formula  method  remark  thermochemical threshold at 0 K [eV]
the gas-phase dissociative ionization e⁻ + BOI → BO + I⁺ + 2 e⁻  ωB97M-V//ωB97X-D3(BJ)  not checked against measurements  13.95